Q: What does rev-vdW-DF2 give for CH3Br* → CH3* + Br* on the Si/Ti-terminated C54-TiSi2(131) surface (lattice parameters a < b < c)?
A: The r(C···Br) of the scissile bond in the transition structure is 2.38 Å, the modulus of the imaginary harmonic frequency of the transition structure on a rigid slab is 263 1/cm, the Q_ads^TS (Bader, net) is -0.42 e and the ZPVE correction to the forward barrier height is -0.09 eV.